Computed values

Within HSE06, a Ba_Hf-F_O pair in monoclinic HfO₂ (O site type: 3 × Hf at mean 2.08 Å, spin polarization 1 μB at q = 0 and 0 μB at q = -1) (remark: one charge is never the lowest (negative U); the host also self-traps holes; such barriers missed their lab check, and real ones can be far lower) is found to have a hole capture barrier from Marcus theory (initial charge state -1) of 0.00 eV.
Within optB88-vdW on rev-vdW-DF2 geometries, an ordered monolayer of the sulfonic acid C10H5F17O3S (R-SO3H → RSO3* + ½ H2, R = 1H,1H,2H,2H-perfluorodecyl) on bare Ru(0001) (2.27 molecules per nm², 1 per cell) (remark: this kind of calculation missed its lab check; such changes were mostly too negative; noisy by about 0.05 eV) is found to have a work function shift relative to the uncoated surface of -0.79 eV.
The Rh_Ti defect in rutile (TiO₂) (charge +1, spin 1, about Cs symmetry, nucleus: O with 2 Ti at 1.95 to 1.96 Å and 1 Rh at 1.99 Å, 1.99 Å from the atom with the most spin) was studied in r²SCAN on HSE06 geometries (remark: in a test radical the isotropic part was over 25% off the all-electron value), where its isotropic hyperfine interaction with the oxygen-17 nucleus equals -2.23 MHz and its ¹⁷O dipolar hyperfine coupling T (A∥ = a_iso + 2T) equals -3.16 MHz.
Within HSE06, a Ge_Ga-Mn_Ga pair in GaN (charge 0, spin 5/2, about C1 symmetry, nucleus: Ga with 4 N at 1.91 to 1.96 Å, 3.17 Å from the atom with the most spin) (remark: the isotropic part lacks core polarization) is found to have a ⁶⁹Ga isotropic hyperfine coupling of 8.65 MHz and an anisotropic part (A∥ − a_iso)/2 of the ⁶⁹Ga hyperfine interaction of 0.61 MHz.